First-principles data

Within rVV10, WMo2Se2Te4 [No. 156] (+2% (0001) biaxial strain) is found to have a volume of 26.2 Å³ per atom. Within BEEF-vdW, BaScGeF [No. 129] (-1% (110) biaxial strain) is found to have a volume of 25.7 Å³ per atom. AuInSb [No. 129] was studied in GGA-PBEsol, where its volume equals 24.5 Å³ per atom. Within r²SCAN+D3(BJ), ZnSiN2 [No. 160] is found to have a volume of 10.4 Å³ per atom. Within HSE, SrTaO3 [No. 127] is found to have a volume of 13.0 Å³ per atom. Within optB88-vdW, TiGeO4 [No. 119] is found to have a volume of 11.3 Å³ per atom. MoNi2 [No. 63] was studied in optB88-vdW, where its volume equals 12.3 Å³ per atom. ordered Ba0.5Sr0.5O2 [No. 65] (-1% (100) biaxial strain) was studied in DFT-LDA, where its volume equals 14.1 Å³ per atom. Within r²SCAN+D3(BJ)-ATM, AgTlI4 [I-4] (at 3 GPa) is found to have a volume of 35.1 Å³ per atom. Within GGA-PBEsol, Na2LiAsSe4 [No. 82] is found to have a volume of 25.0 Å³ per atom. B2 RhAl [No. 221] (+1% (111) biaxial strain) was studied in HSE, where its volume equals 13.2 Å³ per atom. GaB4As3PSb [No. 1] was studied in GGA-PBEsol, where its volume equals 15.4 Å³ per atom.